| crystal | space group | system | theory | calculated Eg [eV] | experimental value |
|---|---|---|---|---|---|
| AgCd2GaSe4 | Cm | +1% biaxial strain in the (010) plane | BLYP | 0.00 | unstrained AgCd2GaSe4 (phase not stated): band gap = 1.7 eV (293 K, approximate value) |
| intermetallic Sc₄PtAuAg₆ | I4mm, #107 | - | DFT-HSE06 | 0.00 | - |
| K2CdSnI6 | R3 | - | DFT-HSE06 | 1.87 | - |
| intermetallic Mn₂Fe₃Ga₃ | Pmmm, #47 | - | PBEsol+DMFT | 0.00 | - |